Calculated properties

According to r2SCAN meta-GGA, HfZr3S8 (space group P-4m2) has a volume of 20.7 Å3/atom.
At the HSE06 hybrid DFT level, Cu4Al3 (space group C2/m) shows a volume of 13.2 Å3/atom.
At the EAM (force field) level, Co3Pt2PdNi2 (space group Pmmm, #47) shows a volume of 12.3 Å3/atom.
At the rev-vdW-DF2 level, HfZrSe2Te2 (space group Cm) shows a volume of 27.5 Å3/atom.
According to SevenNet-l3i5 (machine-learned potential), ordered W0.75Mo0.25O3 (space group Pmm2, #25) ((010) biaxial strain, ε = +0.5%) has a volume of 14.6 Å3/atom.
At the DFT (PBEsol) level, MnFe2Al4 (space group R-3m, #166) (remark: not the ground state) shows a volume of 13.2 Å3/atom.
At the DFT (PBEsol) level, Pb3SnCd2S6 (space group P-3m1) shows a volume of 23.3 Å3/atom.
At the SCAN level, In4Ga2P3As3 (space group P3m1) shows a volume of 25.0 Å3/atom.